r2SCAN meta-GGA run on Mg2Cu4SiGeS6Se2 [Cm], at 20 GPa finished: electron effective mass = 0.43 m_0
PBEsol+D3+SOC run on fcc Ar [Fm-3m] finished: electron effective mass = 0.57 m_0 [measured: electron mass 0.45 m_e (solid, from Wannier series of methyl iodide impurity, impurity absorption spectra)]
GGA-PBEsol run on LiBa2CuAs2 [P-6m2] finished: electron effective mass = 0.63 m_0
r2SCAN meta-GGA run on Mg2Cd8S6TeSe3 [#6], under 4 GPa finished: electron effective mass = 0.16 m_0
GGA-PBEsol run on RbBaTeF [#129] finished: electron effective mass = 0.59 m_0
SCAN run on Cs2PbZn2S4 [C2/m], +0.8% biaxial strain in the (001) plane finished: electron effective mass = 0.50 m_0
GGA-PBEsol run on Sr2BiSbO4BrCl [#6], under 2 GPa finished: electron effective mass = 0.79 m_0
r2SCAN meta-GGA run on YLuAl2O6 [#164], under uniaxial strain of -1% in the [1-100] direction finished: electron effective mass = 0.40 m_0